First-principles data

According to SCAN, orthorhombic FeNbO2Se2 in Cmmm (remark: not the ground state) has a density of states within about 0.2 eV of the Fermi level of 0.347 states/eV per atom, a spin polarisation near the Fermi level of -45.97 % and a largest spin moment on one atom of 3.452 μB.

According to MACE-MPA-0 (machine-learned potential), YInGa2Al2P6 in Cm (remark: without LO-TO splitting) has a highest zone-center phonon frequency of 412 cm-1.

According to PBE+D3, monoclinic indium monoselenide in C2/m (+1.5% uniaxial strain along [010]) has an energy relative to the unstrained cell of 0.894 meV/atom and a uniaxial stress, positive in tension of 0.708 GPa.

According to GGA-PBEsol, tetragonal In5N2P2As in I-4m2 has a lowest optical phonon at the zone centre (negative if imaginary) of 37.86 cm⁻¹.

According to LDA, InAlSn2O6 in R3 (-1% biaxial strain in the (0001) plane) has a mean electron effective mass of 1.58 m_e.

At the GGA-PBEsol level, orthorhombic In2Ga2AlAs5 in Imm2 (+3.6% biaxial strain in the (001) plane, other dimensions held) shows a mean distance to the nearest neighbour of 2.562 Å, a shortest distance from As to its first shell of neighbours of 2.531 Å and a longest distance from As to its first shell of neighbours of 2.668 Å.

According to GGA-PBEsol, monoclinic Ba2LaNbO6 in C2/m (-1.5% biaxial strain in the (010) plane) has an energy relative to the unstrained cell of 5.648 meV/atom and a mean in-plane stress, positive in tension of -3.706 GPa.

According to GGA-PBEsol, trigonal CdZn3S4 in P3m1 has a density of 4.420 g/cm³, a mean distance to the nearest neighbour of 2.342 Å, a lattice constant a of 3.853 Å, a lattice constant c of 12.76 Å and a mean distance from the S site to its 4 nearest neighbours of 2.374 Å.

According to r²SCAN, trigonal Be2HgZn3S6 in P3m1 has a density of 4.474 g/cm³, a mean distance to the nearest neighbour of 2.243 Å, a lattice constant a of 3.727 Å, a lattice constant c of 18.74 Å and a mean distance from the Be site to its 4 nearest neighbours of 2.207 Å.

At the GGA-PBEsol level, rocksalt lithium chloride (-1% biaxial strain in the (110) plane) shows an energy relative to the unstrained cell of 0.948 meV/atom and a mean in-plane stress, positive in tension of -0.794 GPa.

According to HSE, trigonal Cd2SeTe in P3m1 (-1.6% biaxial strain in the (0001) plane) has a calculated band gap of 1.10 eV.

According to GGA-PBE, orthorhombic La3Co4In2Sn2 in Immm has a volume of 22.5 Å³/atom.

According to GGA-PBE, AuNiSe2 in Amm2 (remark: doubtful: it relaxed to a cell whose proportions differ from the given one's by over 8%) has a volume of 22.1 Å³/atom.

According to GGA-PBE, a sheet of PtS2 has an ionization energy of 6.35 eV.

According to GGA-PBE, cubic Ti7Nb in Im-3m has a calculated band gap of 0.00 eV.

According to PET-OMat-S (machine-learned potential), trigonal AgCuAl in P3m1 (at 9 GPa) has a lowest optical phonon at the zone centre (negative if imaginary) of 77.62 cm⁻¹.